We ran hybrid DFT (HSE06) on $\mathrm{K_{Al}}$ in ordered AlSb$_{0.5}$As$_{0.5}$ (space group P$\bar{4}$m2) (alloy with an ordered atomic arrangement) and found that its distance between K and its nearest neighbor As in the +1 charge state is 3.09 angstrom, its off-center displacement of K (charge state +1) is 0.98 angstrom, its distance between K and its nearest neighbor As in the 0 charge state is 2.90 angstrom, its off-center displacement of K (charge state 0) is 1.05 angstrom, its distance between K and its nearest neighbor As in the -1 charge state is 2.91 angstrom and its off-center displacement of K (charge state -1) is 1.08 angstrom.